Simulation summary

DFT (LDA) gives tantalum tungsten oxide (TaWO4) (#65) a density of states within about 0.2 eV of the Fermi level of 0.438 states/eV per atom.
DFT (PBE) gives the orthorhombic Cu2GeSe3(100) surface (thickness t = 6.0 Å) a density of states within about 0.2 eV of the Fermi level of 0.416 states/eV per atom.